DFT results

r2SCAN+rVV10 gives the (210) surface of Sc2SbS (Pnma) a workfunction of 3.57 eV.

r²SCAN gives the (1 1 4) facet of Ge2SrZn2 (I4/mmm) a workfunction of 3.68 eV.

r²SCAN predicts that the (11-22) facet of Co6Ge6Sc (P6/mmm) has a workfunction of 4.43 eV.

r²SCAN gives the (1 0 3) facet of Hf4HgRh (P4/mmm) a workfunction of 4.23 eV.